IrNiGe2 (space group Pmc21) by HSE06 => DOS within ~0.2 eV of E<sub>F</sub> 0.212 states/eV per atom
YIrBi (space group P-62m), (10-10) surface, 19.7 Å thick by r²SCAN => DOS within ~0.2 eV of E<sub>F</sub> 0.503 states/eV per atom
Y<sub>2</sub>CuAs<sub>2</sub> (space group P6<sub>3</sub>/mmc) by r²SCAN (remark: doubtful) => DOS within ~0.2 eV of E<sub>F</sub> 0.336 states/eV per atom
Ti5WRu6 (space group Immm), (001) surface, 12.9 Å film by LDA => DOS within ~0.2 eV of E<sub>F</sub> 0.654 states/eV per atom